| crystal | symmetry | theory | result |
|---|---|---|---|
| Ca3Ag | No. 187 | DFT (LDA) | density of states N(E) averaged over approximately E_F ± 0.2 eV 0.869 states/eV per atom |
| Ga3AlSeTeS4 | No. 8 | BEEF-vdW | density of states N(E) averaged over approximately E_F ± 0.4 eV 0.083 states/eV per atom |